First-principles data

* ZnIr (C2/m, #12): r2SCAN real part of the dielectric constant at a wavelength of 633 nm 5.4, imaginary relative permittivity (2nk) at 633 nm 27
* antiperovskite AlGd3C: r2SCAN real part of the dielectric constant at a wavelength of 633 nm 7.4, imaginary relative permittivity (2nk) at 633 nm 18
* GaIrNiHf (F-43m, #216): r2SCAN real part of the dielectric constant at a wavelength of 633 nm 7.7, imaginary relative permittivity (2nk) at 633 nm 15
* InZr3N (Pmmm, #47): r2SCAN real part of the dielectric constant at a wavelength of 633 nm 2.4, imaginary relative permittivity (2nk) at 633 nm 21